Ti3Sn (Pm-3m) by WC → average DOS within approximately ±0.2 eV of the Fermi level 1.475 states/eV per atom, isotropic shear modulus μ (Hill approximation) 36.81 GPa, VRH-averaged elastic modulus E 100.2 GPa, second-order elastic constant C11 130.7 GPa, second-order elastic constant C12 115.8 GPa, second-order elastic constant C44 90.14 GPa
monoclinic Co6Ga2Al (No. 12) by HSEsol → average DOS within approximately ±0.2 eV of the Fermi level 0.220 states/eV per atom, spin polarisation near the Fermi level -19.62 %, maximum spin magnetic moment on a single atom 1.907 Bohr magnetons
monoclinic HfZrVTe6 (No. 8) by r²SCAN+rVV10 → average DOS within approximately ±0.2 eV of the Fermi level 0.349 states/eV per atom, spin polarisation near the Fermi level 42.93 %, maximum spin magnetic moment on a single atom 1.934 Bohr magnetons
trigonal Ni3Ir2Co5 (No. 156), lattice parameters set to Ru3Ir2Co5 values by v2-sregTM → average DOS within approximately ±0.2 eV of the Fermi level 1.119 states/eV per atom, spin polarisation near the Fermi level -44.79 %, maximum spin magnetic moment on a single atom 1.854 Bohr magnetons
cubic ZrPt7 (No. 225), under uniaxial strain of +3% in the [111] direction by HSE06 → average DOS within approximately ±0.2 eV of the Fermi level 0.715 states/eV per atom
rhombohedral Al2SbBi (No. 166) by optB88-vdW → average DOS within approximately ±0.2 eV of the Fermi level 0.535 states/eV per atom, mean Fermi velocity ⟨v_F⟩ 8.022 10⁵ m/s
trigonal Ir4NiCu5 (No. 156) by r2SCAN → average DOS within approximately ±0.2 eV of the Fermi level 0.774 states/eV per atom, spin polarisation near the Fermi level -4.99 %, maximum spin magnetic moment on a single atom 0.785 Bohr magnetons
hexagonal ScP (No. 187), +3% [11-20] uniaxial strain, lateral dimensions fixed by rSCAN → average DOS within approximately ±0.2 eV of the Fermi level 0.124 states/eV per atom